Calculated properties

MgNi2SbO6 (R3), Pd-for-Ni substitution (Pd_Ni) (site 2 of 2), 1 in 8
functional: DFT-HSE06
remark: doubtful: it includes the strain energy of another functional's geometry
substitution energy E_sub: 0.91 eV

MgSc2Pd4Sn (R-3m), (11-20) surface, 9.1 Å film
functional: WC
N(E) within ~0.2 eV of EF: 0.498 states/eV per atom

ZrPd3Hg4 (I4/mmm)
functional: rSCAN
remark: doubtful: it includes the strain energy of another functional's geometry
ΔH_mix relative to ZrHg (P4/mmm) and PdHg (P4/mmm): 130.1 meV atom⁻¹

YAuSi (P31m), neutral Si monovacancy (V_Si) (next to 6 Au and 3 Y), 27-atom cell, from the pure elements
functional: r²SCAN+D3(BJ)+SOC
remark: doubtful: it includes the strain energy of another functional's geometry
formation enthalpy: 0.90 eV

CaScAu4 (P4/mmm), Pt-for-Au substitution (Pt_Au) (next to 5 Au, 4 Ca and 1 Sc), 1 in 16
functional: DFT-r2SCAN
N(E) within ~0.4 eV of EF: 0.435 states/eV per atom

Mn2Al (I4/mmm), (110) surface, 9.7 Å film
functional: DFT (LDA)
remark: doubtful: it includes the strain energy of another functional's geometry
surface energy σ: 2.73 J m⁻²

WMo2Se3Te3 (Cm), sheet, 1 layer
functional: vdW-DF-cx
remark: doubtful: it includes the strain energy of another functional's geometry
E_f: -0.25 eV atom⁻¹

BeAl2SiN4 (I-42m), Hg substituting for Al, 1 in 16
functional: optB88-vdW
total spin moment per cell: 0.999 Bohr magnetons
maximum local spin moment: 0.115 Bohr magnetons